{"compound": "Sr3MgRh2O9", "space_group": "P-3m1, #164", "method": "DFT-HSE06", "calculated band gap [eV]": 0.36}
{"compound": "Sc4GaN2S", "space_group": "P-6m2, #187", "method": "DFT-r2SCAN", "average Bader volume of Sc [Å3]": 10.2, "average Bader volume of Ga [Å3]": 28.1, "average Bader volume of N [Å3]": 15.1, "average Bader volume of S [Å3]": 21.8}
{"compound": "Ag2F5", "space_group": "P-1, #2", "method": "DFT-r2SCAN", "elastic constant C11 [GPa]": 30.0, "elastic constant C12 [GPa]": 18.7, "elastic constant C13 [GPa]": 15.3, "elastic constant C22 [GPa]": 77.3, "elastic constant C23 [GPa]": 20.3, "elastic constant C33 [GPa]": 51.5}
{"compound": "ScNiAs", "space_group": "Pnma, #62", "method": "DFT-r2SCAN", "calculated band gap [eV]": 0.00}